First-principles data

formula & symmetry & case & method & remark & result \\
\hline
amorphous In-Ga oxide (In:Ga = 1:5) & - & In atom (with a share of the trapped electrons; neighbours O at 2.14, 2.20 and 2.22 Å; nearest metal Ga at 2.70 Å; 2.21 Å from the defect) at an O vacancy holding one H (charge -1; as H on metal; the missing O was bonded to 1 In and 2 Ga; nearest metals Ga at 1.6 Å, Ga at 2.0 Å, In at 2.2 Å, Ga at 3.3 Å and Ga at 3.3 Å) & r2SCAN & not checked against measurements; a learned potential made the glass; metals trap two of the electrons, and in HSE06 such forms are almost never as stable as charge +1; without the cell's charged background, about 0.2 eV higher per unit of positive charge; with the core hole its sign may differ & initial-state In 1s binding-energy shift (relative to its element's mean in the defect-free film) 0.13 eV; initial-state In 1s binding-energy shift (relative to the same atom without the defect) -0.12 eV \\
iridium oxide & P4₂/mnm, #136 & Sᵢ defect, S takes a site of O and pushes that atom out, under 1 bar of S2, if no compound forms & PBEsol on rescaled r2SCAN geometries & not checked against measurements & log10 of the solubility in S atoms per host atom (100 °C) -50.7; log10 of the solubility in S atoms per host atom (400 °C) -30.6; log10 of the solubility in S atoms per host atom (800 °C) -21.2 \\
monoclinic zirconia & - & Au_Zr defect, net spin 1 μB at charge -2 and 0 μB at charge -3, in a metastable form at charge -3 & DD-r2SCAN & the host also self-traps holes; from an extrapolated curve; such barriers missed their lab check, and real ones can be far lower & classical capture barrier from the configuration-coordinate curves (hole capture at charge -3) 1.86 eV \\
HCOOH(ads) → HCOO(ads) + H(ads) on Mo(321) at a Cl precoverage of 7.2 nm⁻² & - & 1.11 nm² cell & r2SCAN+rVV10//rev-vdW-DF2 & the same calculation in rev-vdW-DF2 missed its lab check on clean surfaces' barriers; any barrier to entering the layer is left out & energy of the transition state relative to the gas-phase reactant -0.90 eV \\
hydroxylated α-Al2O3(1-102), with 4.1 terminal OH and 4.1 bridging OH per nm², after adsorbing 1.6 HF per nm² & - & reaction HF(g) → HF(surface, split or whole), 1.22 nm² cell & r2SCAN+rVV10 & not checked against measurements; the starting surface has a lower form & mean reaction energy (from zero up to this coverage) -2.61 eV; mean reaction energy (from 0.8 per nm² up to this coverage) -2.60 eV \\
P42/nmc tetragonal Hf₀.₅Zr₀.₅O₂:N (3.12% of anion sites) with charge-compensating V_O (1.56% of O sites) & - & clamped to the polar phase's (111) plane at +2% biaxial strain, in its own lowest orientation, one quasi-random Hf16Zr16O61N2 cell & r2SCAN+rVV10 & not checked against measurements; the tetragonal cell is distorted, and is tetragonal only on average & shortest edge of the pseudocubic cell 5.103 Å; middle edge of the pseudocubic cell 5.116 Å; longest edge of the pseudocubic cell 5.201 Å \\
Al(C₂H₅)₃ on CH₃-covered, Al-terminated Al₃Ti(110) (CH₃ coverage 7.1 nm⁻²) & - & 1.4 nm² cell & optB88-vdW//rev-vdW-DF2 & the layer has a lower arrangement that the search missed; the search may have missed a lower arrangement of the layer; the layer is metastable; a rough estimate, and no saddle; the path's top lies elsewhere & energy to press the molecule through the layer, relative to the gas 0.92 eV \\
Hacac adsorbed on Ni/Si-terminated NiSi(010) (axes b < a < c) & - & Hacac: acetylacetone (enol) & rev-vdW-DF2 & - & zero-point energy change on adsorption 0 eV; net Bader charge on the adsorbate -1.53 e; work function change on adsorption (one adsorbate per 1.16 nm²) -0.87 eV; highest harmonic wavenumber of the adsorbate 3040 cm-1 \\
(101) surface of α-cristobalite SiO₂ with 4.9 Q³ silanols/nm² & - & band of the O-H stretch of OH bonded to Ir and Si (one mode per cell) at the reacting site after the step O-H* + Ir(EtCp)(cod) → O-Ir(cod)* + EtCpH (cod = 1,5-cyclooctadiene), 1.6 nm² cell & r2SCAN+rVV10 & the product may have lower forms & mean length of the stretching bonds 0.966 Å; Cartesian force constant between the bond's two atoms (along the bond) 47.5 eV/Å² \\
clean (110) face of InP & - & reaction Te (adatom) + P (top layer) → Te (top layer) + P (adatom) (an adatom's exchange into the top layer), 1.47 nm² cell & RPBE//r2SCAN+rVV10 & not checked against measurements & reaction energy 0.23 eV \\
(2×1) Ge(100) with one hydrogen atom chemisorbed on each atom of the surface dimers & - & etch step (*Ge)2(*GeH)Ge(OH) + HF(g) → (*Ge)(*GeH)GeF(OH) + *GeH (HF breaking the Ge-Ge back bond), 1.28 nm² cell & r2SCAN+rVV10 & - & Ge-F distance at the transition state (a bond that the reaction forms) 2.06 Å; Ge-H distance at the transition state (a bond that the reaction forms) 1.86 Å; F-H distance at the transition state (a bond that the reaction breaks) 1.12 Å; Ge-Ge distance at the transition state (a bond that the reaction breaks) 3.11 Å; lower bound on the transition state's imaginary frequency 500 cm-1 \\
single Ni interstitial in silicon-rich amorphous SiN:H with 13% H content & - & charge +1, Fermi level at mid-gap, mean over cells' lowest sites & DD-PBE0 on r2SCAN geometries & not checked against measurements; the glass is a bond-switching model; the glass settled further in some cells & solution energy (against a free Ni atom) -2.22 eV \\
m-hafnium oxide & - & C_O-W_Hf, charge -1, spin 1/2, on the O site with 4 Hf at a mean 2.20 Å, about C1 symmetry & r2SCAN on HSE06 geometries & - & net spin on all the C atoms -0.05 electrons; net spin on all the Hf atoms 0.04 electrons; net spin on all the O atoms 0.21 electrons; net spin on all the W atoms 0.80 electrons \\
dimolybdenum carbide & Pbcn, #60 & Au diffusion by exchange with a vacancy, on Mo's site, paired with a vacancy of Mo, axes a < c < b & RPBE on r2SCAN geometries & the same calculation in r2SCAN missed its lab check & activation energy of diffusion at a fixed vacancy concentration 2.33 eV \\
c-silicon & - & Tiᵢ defect, charge 0, spin 1, about C3v symmetry, nucleus: Ti with 10 Si at 2.43 to 2.78 Å, part of the defect and with the most spin & r2SCAN on HSE06 geometries & not checked against measurements; the ground state is unsure & quadrupole coupling eQVzz/h of ⁴⁷Ti -6.22 MHz \\
clean (0001) facet of hexagonal La₂O₃ & - & band of the rock of CH3 bonded to N (mixed with the N-C stretch of CH3 bonded to N; the highest in wavenumber of 4 such; one mode per cell) at the reacting site after the step SiMe3(NMe2) → SiMe3* + NMe2*, 1.2 nm² cell & rev-vdW-DF2 & such values missed their lab check in r2SCAN+rVV10; the product may have lower forms & harmonic wavenumber 1157 cm-1 \\
intermediate of the gas-phase ligand exchange NbCp(CO)4 + AlCl3 → NbCl(CO)4 + AlCpCl2 & - & singlet, with both the old and the new bonds & ωB97M-V//ωB97X-D3(BJ) & not checked against measurements & enthalpy at 298 K relative to the separated reactants 9.8 kJ/mol \\
Cl atom on the mixed Al/Rh-terminated RhAl(110) surface bearing 6.9 Al(CH₃)/nm² & - & 1.01 nm² cell & rev-vdW-DF2 & the layer rearranges into a higher form than its reference, and a lower one may exist & shortest bond from adsorbate Cl to surface Al 2.25 Å \\
amorphous GeSe & - & reaction Ge-Ge + HF → Ge-F + H-Ge of one molecule with one Ge-Ge bond, at one 2.5 Å bond picked as typical, with the attacked Ge bonded to 2 Se and 2 Ge, and the leaving Ge to 2 Se and 2 Ge at angles of 92°, 99° and 144° to the bond & PBE0-D3(BJ) on r2SCAN+rVV10 geometries & not checked against measurements; a learned potential made the glass & energy of the molecule beside the bond before it reacts (relative to the free gas and the empty glass) -0.43 eV \\
gaseous MoCp(CO)(NO) & - & name: carbonyl(cyclopentadienyl)(nitrosyl)molybdenum & binary-encounter-Bethe (BEB) theory on G0W0 levels//ωB97X-D3(BJ) & not checked against measurements & electron-impact ionization rate coefficient (Maxwellian electrons, kT = 2 eV) 1.5e-15 m³/s; electron-impact ionization rate coefficient (Maxwellian electrons, kT = 3 eV) 8.4e-15 m³/s; electron-impact ionization rate coefficient (Maxwellian electrons, kT = 5 eV) 4.2e-14 m³/s; electron-impact ionization rate coefficient (Maxwellian electrons, kT = 10 eV) 1.8e-13 m³/s \\
SiBrI_ads → SiI_ads + Br_ads on silicon-terminated Mo₅Si₃(110) & - & - & rev-vdW-DF2 & - & Br-Si distance in the transition state (breaking bond) 2.74 Å; magnitude of the transition state's imaginary frequency (rigid slab) 95 cm-1; net Bader charge on the adsorbate in the transition state -0.42 e; zero-point correction to the forward barrier -0.01 eV \\
bare Ru(0001) & - & band of the umbrella of CH3 bonded to Pt (the lower in wavenumber of 2 such; 2 modes per cell) at the reacting site after the step Pt(MeCp)Me3 → C9H15Pt* + H* (Pt(MeCp)Me3 dissociates at a C-H bond of the ring's methyl), 1.0 nm² cell & rev-vdW-DF2 & not checked against measurements; the product may have lower forms & infrared intensity (per cell, field normal to the surface) 0.0 km/mol \\
La,Si-codoped m-HfO₂ (P21/c), 12.5% La and 6.25% Si per cation site, compensating V_O on 3.12% of O sites & - & stress-free, one quasi-random Hf26La4Si2O62 cell & r2SCAN+rVV10 & a more distorted form of the stress-free monoclinic phase is lower & mean static permittivity (at fixed strain) 17.9; lowest principal static permittivity (at fixed strain) 15.9; middle principal static permittivity (at fixed strain) 17.6; highest principal static permittivity (at fixed strain) 20.2 \\
the reaction CHCHNH2* → CHCHNH* + H* on Co/Si-terminated CoSi2(110) & - & - & optB88-vdW//rev-vdW-DF2 & not checked against measurements & reaction energy (each species adsorbed separately) -0.48 eV \\